First-principles data

Within rev-vdW-DF2, the reaction cyclo[CCCHCHCH]* → CCHCHCHC* on Mo(110) precovered with 10.7 O per nm² (1.12 nm² cell) (remark: this method missed its lab check on clean surfaces' barriers; the layer has a lower arrangement that the search missed; the barrier may be far too high, as the path may not begin at the reactant's lowest pose; the layer rearranges into a higher form than its reference, and a lower one may exist) is found to have a barrier height from the adsorbed reactant to the transition state of 1.00 eV and a TS energy shift, covered minus clean surface, gas-referenced of 1.17 eV.
the decomposition of surface-bound CH3CO to surface-bound CH2CO and H on Ir(111) with 15.5 coadsorbed Zn atoms per nm² (1.03 nm² cell) was studied in rev-vdW-DF2 (remark: this method missed its lab check on clean surfaces' barriers), where its barrier height from the adsorbed reactant to the transition state equals 1.63 eV, its activation barrier for the back reaction starting from separately adsorbed products equals 0.52 eV and its TS energy shift, covered minus clean surface, gas-referenced equals 2.19 eV.
the reaction OH* → H* + O* on Ru(0001) precovered with 5.9 I per nm² (1.02 nm² cell) was studied in optB88-vdW//rev-vdW-DF2 (remark: the same calculation in rev-vdW-DF2 missed its lab check on clean surfaces' barriers), where its barrier height from the adsorbed reactant to the transition state equals 1.31 eV, its activation barrier for the back reaction starting from separately adsorbed products equals 1.48 eV and its TS energy shift, covered minus clean surface, gas-referenced equals 0.70 eV.
Al(C2H5)Cl2(a) → AlCl2(a) + C2H5(a), CoAl(110), Al/Co termination was studied in optB88-vdW//rev-vdW-DF2 (remark: the same calculation in rev-vdW-DF2 missed its lab check), where its barrier height from the adsorbed reactant to the transition state equals 0.56 eV and its transition-state energy relative to the gas-phase reactant equals -1.32 eV.